crystal; symmetry; case; theory; remark; result
Hf2CGe; R3m, no. 160; -; HSE06 hybrid DFT; -; "density of states N(E) averaged over approximately EF ± 0.2 eV 0.336 states/eV per atom; average electron speed at the Fermi level 7.063 10⁵ m/s"
Cs6Au2I3Br; C2; -; r2SCAN meta-GGA; -; ΔHf -1.40 eV/atom
CaNiAsN; P4/nmm, no. 129; -; PET-OMat-S (machine-learned potential); -; "GH 44.12 GPa; isotropic Young's modulus in the Voigt–Reuss–Hill (VRH) scheme 116.3 GPa; stiffness matrix element C11 148.5 GPa; stiffness matrix element C12 66.45 GPa; stiffness matrix element C13 85.18 GPa; stiffness matrix element C33 213.7 GPa"
K5AuI3Br; Cm, no. 8; -; HSE06 hybrid DFT; -; calculated VBM–CBM gap 3.96 eV
ordered Ga0.75Al0.25P0.75As0.25; Pmm2, no. 25; -; r2SCAN+D3(BJ)-ATM; -; ΔHf -0.54 eV/atom
LiAgSc2Se3Te; P1, no. 1; -; r2SCAN meta-GGA; -; ΔHf -1.30 eV/atom
hexagonal BN; -; +1.5% uniaxial strain along [1-100]; DFT-LDA; -; lowest optical-branch frequency at the BZ center (negative for an imaginary mode) 26.65 cm^-1
SnPb4SeTe4; C2/m, no. 12; -; optB88-vdW; doubtful: it includes the strain energy of another functional's geometry; alloy formation enthalpy from the C2/m parent compounds Pb5SeTe4 and Sn5SeTe4 -1.100 meV/atom
ordered Cs0.25Rb0.75HSe; P1, no. 1; -; r2SCAN meta-GGA; -; volume per atom 30.7 A^3/atom
K2PtH4; I4/mmm; -; DFT (PBEsol); -; ΔHf -0.43 eV/atom
NiGeN2; P6_3/mmc, no. 194; -; PET-OMat-S (machine-learned potential); -; lowest optical-branch frequency at the BZ center (negative for an imaginary mode) 58.09 cm^-1
MnAl; Pm-3m; -0.8% biaxial strain in the (110) plane; DFT (PBEsol); without LO-TO splitting; highest-frequency Γ mode without LO–TO splitting 363 cm^-1
Zn2Sb2O7; C2/m; -; HSE06 hybrid DFT; doubtful; orientationally averaged effective hole mass (harmonic average) 2.804 m_0
YScO3; R3c, no. 161; -; r2SCAN meta-GGA; -; "stiffness matrix element C33 191.6 GPa; stiffness matrix element C44 79.69 GPa; Hill-averaged Poisson ratio 0.288; polycrystalline longitudinal sound velocity 7.468 km/s; speed of sound (shear waves, polycrystal) 4.073 km/s; elastic-constant Debye temperature TD 576.5 K"
CdHgZn5Se7; R3m, no. 160; -; MACE-MPA-0+D3(BJ) (machine-learned potential); -; volume per atom 24.5 A^3/atom
ordered BeMgSe0.5Te1.5; P-4m2, no. 115; -; HSE06 hybrid DFT; -; ΔHf -0.76 eV/atom
ordered Hg0.75Cd0.25S0.25Se0.75; R3m, no. 160; -; HSE06 hybrid DFT; -; calculated VBM–CBM gap 0.00 eV
FeCo4Ge3; P4/mmm, no. 123; -; PBEsol+SOC; -; "density of states N(E) averaged over approximately EF ± 0.2 eV 0.906 states/eV per atom; maximum local spin moment 2.776 Bohr magnetons; largest magnitude of the atomic orbital moment μL 0.047 Bohr magnetons"
ordered Si0.5Sn0.5; I2_12_12_1, no. 24; -; GFN1-xTB (tight binding); doubtful: it relaxed to a cell whose proportions differ from the given one's by over 8%; volume per atom 25.3 A^3/atom
IrPd; P4/mmm, no. 123; -; vdW-DF; -; B0 217 GPa
BaCu4P2; R-3m, no. 166; -; r2SCAN meta-GGA; -; density of states N(E) averaged over approximately EF ± 0.2 eV 0.235 states/eV per atom
CsPbBr3; R-3c, no. 167; +3% biaxial strain in the (0001) plane; r2SCAN meta-GGA; -; calculated smallest valence-to-conduction band gap at the same k-point 2.262 eV
Zn4Si; Cmmm, no. 65; -; r2SCAN meta-GGA; -; ΔHf 0.15 eV/atom
SrSiN2; I-42d, no. 122; -; DFT (PBEsol); without LO-TO splitting; highest-frequency Γ mode without LO–TO splitting 914 cm^-1
Co3Al2Ge2; Immm, no. 71; -; HSE06 hybrid DFT; -; volume per atom 12.5 A^3/atom
AgZr6Al; P4/mmm; -; DFT (PBEsol); -; "lowest optical-branch frequency at the BZ center (negative for an imaginary mode) 94.05 cm^-1; 300 K lattice-scattering resistivity in the basal plane 59.08 μΩ·cm; c-axis electron-phonon resistivity at 300 K 76.29 μΩ·cm; e-ph coupling constant 0.632; average distance an electron travels between collisions at 300 K 2.613 nm"
CdPdAu6; I4/mmm, no. 139; -; DFT (PBEsol); doubtful; density of states N(E) averaged over approximately EF ± 0.2 eV 0.306 states/eV per atom
ordered LaCo2Sb1.5As0.5; Amm2, no. 38; -; DFT-LDA; -; "density of states N(E) averaged over approximately EF ± 0.4 eV 0.851 states/eV per atom; spin polarization near the Fermi level -33.38 %; maximum local spin moment 0.748 Bohr magnetons"
AgInBr4; I-4, no. 82; at 3 GPa; DFT (PBEsol); -; lowest optical-branch frequency at the BZ center (negative for an imaginary mode) 36.11 cm^-1
LuYTl2Te3S; Pm, no. 6; -; LMBJ; doubtful; conduction-band effective mass 0.97 m_0
ZrPdGe; P6_3mc, no. 186; -; DFT (PBEsol); -; volume per atom 17.3 A^3/atom
ordered Rb0.5K0.5Br; Fm-3m, no. 225; -; LAK; -; volume per atom 33.2 A^3/atom